1. Ba6 P1 Pt2 (C2/m): r2SCAN+rVV10 interband ε2 (0.5 eV) 28, interband ε2 (0.75 eV) 24, interband ε2 (1 eV) 17, interband ε2 (1.25 eV) 13, interband ε2 (1.5 eV) 7.7, interband ε2 (2 eV) 5.9
2. Cu1 Gd1 Si1 (P6_3/mmc): r2SCAN formation energy -0.68 eV/atom
3. Ba2 I1 P1 (R-3m): r2SCAN+rVV10 distance to the next valence band 0.00 eV
4. CsTlHfF6 (P312): r2SCAN field gradient Vzz (Hf) 6.66 ×10²¹ V/m², field gradient's asymmetry (Hf) 0.00, quadrupole coupling size (Hf) 543 MHz, highest NQR line (Hf) 116 MHz, field gradient Vzz (F) 2.60 ×10²¹ V/m², field gradient's asymmetry (F) 0.49
5. Cs2H2P2O7 (C2/c): HSE06 calculated band gap 7.06 eV
6. Hf3Ta2Ge3 (P63/mcm): r2SCAN reflectance (450 nm) 50 %, reflectance (550 nm) 54 %, reflectance (633 nm) 54 %, reflectance (650 nm) 53 %
7. Ni2 Sn1 Ti2 (Cmmm): r2SCAN interband ε2 (3 eV) 18, interband ε2 (5 eV) 9.1
8. Pb2 Se3 Sn1 (Immm): r2SCAN+rVV10 volume 28.3 Å³/atom
9. Hf2 N1 Ni1 Zn1 (P4/nmm): r2SCAN states at the Fermi level 0.36 per eV per atom
10. LiAg3Pd3O8 (C2/m): r2SCAN shifted to the HSE06 gap refractive index at long wavelengths 2.84, electronic permittivity 8.05, refractive index at 589 nm 3.21, birefringence at long wavelengths 0.122, birefringence at 589 nm 0.151, onset of direct absorption at 1 per μm 1.42 eV
11. Ba1 Ca2 Ge2 Zn2 (R-3m): r2SCAN permittivity at 633 nm (ε1) 13, permittivity at 633 nm (ε2) 15
12. Ac1 Cl1 H1 I1 (R3m): HSE06 calculated band gap 4.87 eV
13. In2 La1 Mg2 (P4/nmm): r2SCAN mean Bader basin volume (La) 27.8 Å³, mean Bader basin volume (Mg) 8.5 Å³, mean Bader basin volume (In) 43.5 Å³
14. Cr1 Fr4 S4 (P4_2/nmc): r2SCAN+rVV10 field gradient Vzz (Fr) 13.5 ×10²¹ V/m², field gradient's asymmetry (Fr) 0.49, field gradient Vzz (Cr) 1.17 ×10²¹ V/m², field gradient's asymmetry (Cr) 0.01, quadrupole coupling size (Cr) 4.25 MHz, highest NQR line (Cr) 2.12 MHz
15. Sr2AlH7 (C2/c): r2SCAN volume 11.9 Å³/atom
16. Ge1 Nb1 O6 Sc1 (P4_2nm): r2SCAN bulk over shear modulus 2.00, longitudinal sound speed 8.39 km/s, transverse sound speed 4.60 km/s, mean sound speed 5.13 km/s, Debye temperature 686 K, minimum lattice thermal conductivity 2.0 W/(m K)
17. C14H23NOSi (P-1): r2SCAN+rVV10 shifted to the HSE06 gap onset of direct absorption at 1 per μm 6.88 eV, calculated onset above band gap 0.40 eV, onset of direct absorption at 10 per μm 7.34 eV, direct absorption at 589 nm 0.00 per μm, efficiency of an ideal solar cell 0.5 μm thick by direct absorption 0.0 %
18. C12H11IN2O (P-1): r2SCAN+rVV10 volume 10.4 Å³/atom
19. Ag2 Ba3 Zn2 (Immm): r2SCAN electrons per atom (filled shells, Ba 5p) 6.0, band centre from the Fermi level (filled shells, Ba 5p) -14.32 eV, electrons per atom (filled shells, Ag 4d) 9.9, band centre from the Fermi level (filled shells, Ag 4d) -4.95 eV, electrons per atom (filled shells, Zn 3d) 10, band centre from the Fermi level (filled shells, Zn 3d) -7.45 eV
20. Ba3 Ga9 Pd2 (Immm): r2SCAN absorption of a small sphere in water (400 to 700 nm) 17 μm²/μm³, absorption of a small sphere in water (700 to 1350 nm) 4.9 μm²/μm³
21. Ag1 Cu6 Mo5 O24 V1 (P1): r2SCAN shifted to the HSE06 gap refractive index at long wavelengths 2.13, electronic permittivity 4.53, refractive index at 589 nm 2.28, birefringence at long wavelengths 0.087, birefringence at 589 nm 0.164, onset of direct absorption at 1 per μm 2.44 eV
22. SrNi2Si (Pmmn): r2SCAN absorption of a small sphere in water (400 to 700 nm) 23 μm²/μm³, absorption of a small sphere in water (700 to 1350 nm) 4.2 μm²/μm³
23. Ba3 Cu2 Si4 (C2/m): r2SCAN resistivity times mean free path along worst axis 42.1 ×10⁻¹⁶ Ω m²
24. Al1 Zn4 Zr5 (P4/mmm): r2SCAN (remark: metallic, and in good metals electrons carry most of the heat) bulk over shear modulus 2.87, longitudinal sound speed 4.99 km/s, transverse sound speed 2.43 km/s, mean sound speed 2.73 km/s, Debye temperature 308 K, minimum lattice thermal conductivity 0.78 W/(m K)